First-principles data

crystal	symmetry	case	method	remark	result
Sr3Al	P4/mmm	-	DFT (PBEsol)	-	resistivity at 300 K 46.2 μΩ cm
monoclinic CaMgK2I6	Pm	-	DFT (LDA)	doubtful: it includes the strain energy of another functional's geometry	formation energy -1.70 eV/atom
HfWSe2Te2	P-6m2	-	rVV10	-	bulk modulus 36 GPa
monoclinic Sc2InYN4	P2/m	-	hybrid DFT (HSE06)	-	formation energy -1.44 eV/atom
cubic Gd3ScO	Pm-3m	at p = 3 GPa	HISS	not the ground state	density of states within about 0.2 eV of the Fermi level 0.390 states/eV per atom; spin polarisation near the Fermi level 29.10 %; largest spin moment on one atom 7.253 μB
Lu2YBiO6	R3	-	DFT (r2SCAN)	-	formation energy -3.17 eV/atom
Au4CuIn	C2/m	-	DFT (r2SCAN)	-	volume 17.2 Å³/atom
cubic Si4C3Ge	P-43m	biaxial ε∥ = +3%, (001) plane	DFT (r2SCAN)	-	computed band gap 0.00 eV
tetragonal stannic selenide (SnSe2)	I4/mcm	-	DFT (r2SCAN)	without LO-TO splitting	highest zone-center phonon 262 cm-1
tetragonal ZrNbSb	I4/mmm	biaxial ε∥ = -2%, (100) plane	DFT (PBEsol)	-	lowest optical phonon at the zone centre (negative if imaginary) 84.11 cm⁻¹
CaNb2Ir2	I4/mmm	-	hybrid DFT (HSE06)	-	lowest optical phonon at the zone centre (negative if imaginary) 123.8 cm⁻¹
triclinic Rb2ScInI2Br4	P-1	-	DFT (PBEsol)	-	formation energy -1.57 eV/atom